interstitial H at the Σ3 (111)[1-10] symmetric tilt grain boundary in fluorite NiSi2, most stable interstitial site, one solute atom per 0.88 nm² by r²SCAN (remark: not checked against measurements) → segregation energy from the NiSi2 lattice interior, interstitial reference site (negative = stable segregation) -1.59 eV